{"compound": "amorphous In-Zn-O with In:Zn = 1:1", "system": "O atom (bonded to 4 Zn; 3.35 Å from the defect) at interstitial H (charge -1; as a hydroxyl; nearest metals Zn at 2.5 Å, Zn at 2.6 Å, Zn at 2.7 Å, In at 2.9 Å and Zn at 3.2 Å)", "method": "DFT-r2SCAN", "remark": "such values missed their lab check; a learned potential made the glass; it may ionize in a larger cell; metals trap two of the electrons, and in HSE06 such forms are almost never as stable as charge +1", "quadrupole coupling C_Q of ¹⁷O [MHz]": 2.93, "field-gradient asymmetry η": 0.49}
{"compound": "a single W adatom on Si(100)-(2×1), with one H on each dimer atom", "method": "r2SCAN+rVV10", "remark": "this method missed its lab check on barriers; the search for paths was incomplete; the adatom is metastable, as it's lower once it enters or rearranges the surface; it may sink or react before it hops; it lies within the top layers, so is no ordinary adatom; it has partly or wholly broken a bond of the surface; assumes that the spin changes freely along the path", "hopping diffusion barrier in the easiest direction [eV]": 1.120}
{"compound": "MoSi2", "space_group": "I4/mmm, No. 139", "system": "vacancy-assisted palladium migration, on the Mo sublattice, in a pair with one Mo vacancy", "method": "RPBE on r2SCAN geometries", "remark": "the same calculation in r2SCAN missed its lab check; may not be converged with the cell's size; an upper bound", "activation energy of diffusion at a fixed vacancy concentration [eV]": 5.54}
{"compound": "H interstitial in 1:2:1 (In:Ga:Zn) amorphous In-Ga-Zn oxide", "system": "number of atoms: 171, sample index: 3", "method": "r2SCAN + transition-state theory", "remark": "a learned potential made the glass; the activation energy is too high, to judge by measurements", "log10 of the diffusivity's Arrhenius prefactor in cm²/s (charge +1, 100 to 400 °C)": -1.3}